r2SCAN meta-GGA gives the 121Sb Mössbauer resonance in Rh7Mg4Sb6 in Im-3m an isomer shift (IS) at the Sb site relative to InSb of 1.68 mm/s, a quadrupole coupling eQV_zz at the Sb site of 0.92 mm/s, an electric field gradient (EFG) Vzz at antimony nuclei of -2.10 ×10²¹ V/m² and an asymmetry parameter η of the Sb EFG tensor of 0.00.